Calculated properties

Crystal, Case, Theory, Remark, "log10[k(800 °C)/s⁻¹], starting from the adsorbed state", "log10[k(1000 °C)/s⁻¹], starting from the adsorbed state"
otherwise H-covered Si(001)-(2×1) with SB steps (rebonded), "reaction SiH2Cl2(g) → SiH2Cl* + Cl* (dissociative adsorption) at two neighbouring rebonded atoms at a step's foot (bare Ge and bare Ge), surface cell area 4.73 nm²", transition-state theory on HSE06-D3(BJ)//r²SCAN+rVV10, r2SCAN+rVV10 missed its lab check on barriers, 11.1, 11.2